DFT-LDA predicts that CdPd$_7$ (Fm$\bar{3}$m) (under biaxial strain of -2.4% in the (110) plane) has a N(E) within ~0.2 eV of E$_F$ of 1.388 states/eV per atom.